DFT results

- Mg4SSeTe2 [P-42m], +0.5% (001) biaxial strain: PBEsol ε(0) 7.7
- t-hafnium oxide, pressurized to 8 GPa: LDA ε(0) 35.4 [measured: HfO2 (phase not stated) at ambient pressure: static permittivity = 24]